Computed values

r2SCAN-L predicts that W$_{2}$AlPt in Pmmm, #47 has a volume of 15.4 Å³/atom.

HSE06 gives NpPt$_{2}$ in Fd-3m, #227 a density of states within about 0.2 eV of the Fermi level of 0.238 states/eV per atom, a spin polarisation near the Fermi level of 25.68 % and a largest spin moment on one atom of 3.821 μB.

LDA predicts that Fe2TeS6 in P42/mnm (at 5 GPa) has a density of states within about 0.4 eV of the Fermi level of 0.725 states/eV per atom, a spin polarisation near the Fermi level of -8.35 % and a largest spin moment on one atom of 1.183 μB.

TM predicts that scheelite-type yttrium vanadate (-1.5% uniaxial strain along [001]) (remark: doubtful) has a mean electron effective mass of 3.13 m_e.